DFT results

At the GGA-PBEsol level, the (11-20) surface of CuPt-ordered InGaSb2 (space group R3m) (8.9 Å film) shows a surface energy of 0.46 J/m^2.